Calculated properties

Within r²SCAN+rVV10, an antipolar o-Hf0.5Zr0.5O2 (201) film (Pbca, freestanding, 8 cation layers thick) (Miller indices referred to a 10.0 × 5.2 × 5.1 Å cell, alternating Hf and Zr planes, 3 H2O adsorbed per 75 Å² cell on each surface) (remark: not checked against measurements; sensitive to the arrangement of H) is found to have an avg. bond length (cation layer no. 1 from the higher-vacuum-level surface) of 2.084 Å, an avg. bond length (cation layer no. 2 from the higher-vacuum-level surface) of 2.142 Å, an avg. bond length (cation layer no. 3 from the higher-vacuum-level surface) of 2.140 Å, an avg. bond length (cation layer no. 4 from the higher-vacuum-level surface) of 2.141 Å, an avg. bond length (cation layer no. 5 from the higher-vacuum-level surface) of 2.141 Å and an avg. bond length (cation layer no. 6 from the higher-vacuum-level surface) of 2.141 Å.